First-principles data

We ran PBEsol on HSE06 geometries on substitutional boron on the carbon site next to substitutional germanium on the silicon site in 4H-SiC in P6_3mc, no. 186 (4H polytype, charge +1, spin 1, on the hexagonal site of Si and the quasi-cubic site of C, about C1 symmetry, nucleus: Si with 3 C at 1.88 to 1.89 Å and 1 B at 1.93 Å, 1.93 Å from the atom with the most spin) (remark: the ground state is unsure) and found that its net spin within the atom's Voronoi cell is 0.009 electrons.

We ran r2SCAN on HSE06 geometries on substitutional lanthanum on the zirconium site next to substitutional tungsten on the hafnium site in ordered Hf0.5Zr0.5O2 in Pc, no. 7 (polar orthorhombic phase, Hf and Zr in alternate (001) planes, charge -2, spin 3/2, about C1 symmetry, nucleus: La with 8 O at 2.21 to 2.83 Å, part of the defect, 3.65 Å from the atom with the most spin) and found that its net spin within the atom's Voronoi cell is 0.015 electrons.

We ran PBEsol on HSE06 geometries on substitutional lanthanum on the hafnium site in polar orthorhombic HfO2 in Pca2_1, no. 29 (charge +1, spin 1, about C1 symmetry, nucleus: Hf with 7 O at 2.02 to 2.23 Å, 2.19 Å from the atom with the most spin) (remark: a lower, rearranged state exists; the defect's images may have set the spin's place; the electron may be partly the host's own) and found that its net spin within the atom's Voronoi cell is -0.011 electrons.

When Pt on Si's site next to Se on Si's site in diamond cubic Si in Fd-3m (charge 0, spin 1, about C3v symmetry, nucleus: Si with 4 Si at 2.35 to 2.36 Å, 6.0 Å from the atom with the most spin, mean of 3 alike) is calculated with DD-PBE0 on HSE06 geometries (remark: the ground state is unsure; sensitive to the k-mesh), the net spin within the atom's Voronoi cell is 0.013 electrons.

When substitutional phosphorus on the germanium site next to substitutional phosphorus on the silicon site in zinc-blende Si0.5Ge0.5 in F-43m, no. 216 (an ordered alloy, charge +1, spin 1/2, about C3v symmetry, nucleus: P with 3 Ge at 2.38 Å and 1 P at 2.68 Å, part of the defect and with the most spin) is calculated with r2SCAN on HSE06 geometries, the net spin within the atom's Voronoi cell is 0.304 electrons.

We ran HSE06 hybrid DFT on substitutional lanthanum on the zirconium site next to substitutional niobium on the zirconium site in monoclinic ZrO2 (charge -1, spin 1/2, about C1 symmetry, nucleus: Zr with 7 O at 2.06 to 2.27 Å, 3.4 Å from the atom with the most spin) and found that its net spin within the atom's Voronoi cell is 0.007 electrons, its s-projected spin magnetization within the atom's PAW sphere is 0.002 electrons and its d contribution to the site's PAW-sphere spin magnetisation is 0.005 electrons.